First-principles data

With HISS, we obtain for interstitial Au in diamond cubic Si (space group Fd-3m) (net spin 0 μB at charge +1 and 1 μB at charge 0) (remark: one charge is never the lowest (negative U); this method missed its lab check) a (+1/0) thermodynamic transition level above the valence band edge of 1.26 eV and a (+1/0) thermodynamic transition level below the conduction band edge of 0.16 eV.

Calculations on antipolar orthorhombic (Pbca) HfO2 with Y on 6.25% of the cation sites and compensating vacancies on 1.56% of the O sites, with the dopants filling adjacent cation planes in turn, normal to the polar phase's b axis (stress-free, Hf30Y2O63 cell) with DFT (r2SCAN) (remark: not checked against measurements) yield an energy difference from the polar Pca2_1 phase, E − E(Pca2_1) of -13.4 meV per formula unit.

Calculations on heavily tin-doped GaAs (F-43m, 1.4×10²¹ dopant atoms/cm³ on 6.25% of the gallium sites) (periodically repeated neutral dopants, lattice constants fixed at the undoped r2SCAN values, no SOC) with HSE06 on r2SCAN geometries (remark: this method missed its lab check) yield a computed doped-minus-undoped band gap difference using the host-like band edges of -0.077 eV.

With ωB97M-V//ωB97X-D3(BJ), we obtain for the gas-phase dissociative electron attachment e⁻ + BMeEt → BEt + CH3⁻ (remark: not checked against measurements) a thermochemical onset at 0 K of 3.13 eV.

Calculations on an O atom (neighbours Ga at 1.96 Å (which has 4 O), Ga at 1.97 Å (5 O), In at 2.43 Å (6 O), In at 2.44 Å (7 O); 2.55 Å from the defect) at interstitial H (charge -1; as H on metal; nearest metals Ga at 1.7 Å, In at 1.9 Å, In at 3.0 Å, Ga at 3.0 Å and In at 3.2 Å) in a-In–Ga–Zn–O with cation ratio In:Ga:Zn = 2:1:2 with LAK ΔSCF on r2SCAN geometries (remark: not checked against measurements; a learned potential made the glass; usually not the lowest form at this charge; without the cell's charged background, about 0.2 eV higher per unit of positive charge) yield an O 1s core-level binding energy shift relative to the O average in the defect-free film of -0.73 eV.

Calculations on wurtzite Al0.67Sc0.33N with La on 16.7% of the cation sites ((0001) film at -3% biaxial strain, one quasi-random Al24Sc16La8N48 cell, single domain) with DFT-LDA (remark: not checked against measurements) yield an elastic tensor component C11 of 199 GPa, an elastic tensor component C12 of 130 GPa, an elastic tensor component C13 of 126 GPa, an elastic tensor component C33 of 231 GPa and an elastic tensor component C44 of 46 GPa.

Calculations on the reaction CH2CNH* → CH2CN* + H* on Si-terminated TaSi2(10-12) with optB88-vdW//rev-vdW-DF2 (remark: the same calculation in rev-vdW-DF2 missed its lab check) yield a transition-state energy relative to the adsorbed reactant of 1.24 eV and an E_TS − E(gas-phase reactant) of -1.17 eV.

Calculations on a Ga atom (bonded to 6 O; 3.71 Å from the defect) at interstitial H (charge -1; as H on metal; nearest metals Ga at 1.6 Å, Ga at 2.9 Å, Ga at 3.1 Å, In at 3.2 Å and In at 3.2 Å) in amorphous In-Ga-Zn oxide (In:Ga:Zn = 1:4:1) with LAK on r2SCAN geometries (remark: such values missed their lab check; a learned potential made the glass; usually not the lowest form at this charge; includes a lasting rearrangement of the glass) yield a ⁷¹Ga quadrupole coupling constant (C_Q) of -20.2 MHz.

Calculations on an interstitial proton bonded to oxygen at a (21-30)-oriented 180° domain wall of wurtzite ZnO (IDB*-type boundary kinked every 2½ cells, advancing by displacement of its kinks, defect in the +1 charge state, 89 Å² of wall per defect) with r2SCAN+rVV10 (remark: not checked against measurements; the defect partly reverses its neighbours; uncorrected for its images' field, which can attract the wall) yield an energy barrier for the domain wall to step through the defect in the easier direction of 0.601 eV, an E_a for the wall step through the defect, harder direction of 0.602 eV, a largest overall uphill energy for the domain wall to get past the defect, easier of the two directions of 0.906 eV and an E_a for domain-wall motion past the defect (overall, hard direction) of 0.948 eV.

With B2GP-PLYP-D3(BJ)//ωB97X-D3(BJ), we obtain for the gas-phase electron-impact dissociative ionization e + TeO2Br2 → TeOBr2⁺ + O + 2e (remark: not checked against measurements) a thermochemical onset at 0 K of 12.09 eV.

With DFT (r2SCAN), we obtain for interstitial As in InGaZnO4 (space group P2/m) (with its cations ordered, in the lowest form on its migration path) (remark: a rival form or path lies close; not checked against measurements) a relaxation volume at charge +3, Fermi level at the top of the valence band of 31.3 Å³ and a relaxation volume of the defect with charge +3, electron chemical potential at the CBM of 40.8 Å³.

With r2SCAN+rVV10, we obtain for a freestanding (110)-oriented rutile TiO2 (P42/mnm) film 4 cation layers thick (2×1 lateral supercell (A = 38 Å²), top and bottom surfaces each carrying 2 HF) (remark: not checked against measurements; these methods wrongly put other TiO2 phases below rutile) a relative energy (bulk P42/mnm rutile plus free HF at 0 K taken as zero) of -104.2 meV per cation.